{"formula": "tetragonal LaRhSb2", "sg": "P4/nmm", "xc": "MACE-MPA-0 (machine-learned potential)", "lowest q = 0 optical phonon frequency ν_opt (minus sign if imaginary) [cm-1]": -27.84}
{"formula": "tetragonal MnNb5", "sg": "P4/mmm", "xc": "DFT (PBEsol)", "lowest q = 0 optical phonon frequency ν_opt (minus sign if imaginary) [cm-1]": 63.59}
{"formula": "monoclinic AuBr4Tl", "sg": "C2/m", "xc": "rVV10", "lowest q = 0 optical phonon frequency ν_opt (minus sign if imaginary) [cm-1]": 34.94}
{"formula": "trigonal NiRh2Zn3", "sg": "P-3m1", "xc": "MACE-MPA-0 (machine-learned potential)", "lowest q = 0 optical phonon frequency ν_opt (minus sign if imaginary) [cm-1]": 63.80}
{"formula": "tetragonal BaCaPt", "sg": "P4/nmm", "xc": "DFT (PBEsol)", "lowest q = 0 optical phonon frequency ν_opt (minus sign if imaginary) [cm-1]": 41.81}
{"formula": "K4AgCl5", "sg": "I4", "xc": "DFT (PBEsol)", "lowest q = 0 optical phonon frequency ν_opt (minus sign if imaginary) [cm-1]": 39.63}
{"formula": "tetragonal MgScY2", "sg": "P4mm", "xc": "PET-OMat-S (machine-learned potential)", "lowest q = 0 optical phonon frequency ν_opt (minus sign if imaginary) [cm-1]": 96.70}
{"formula": "K2SnBr4", "sg": "C2/m", "xc": "DFT (PBEsol)", "lowest q = 0 optical phonon frequency ν_opt (minus sign if imaginary) [cm-1]": 42.77}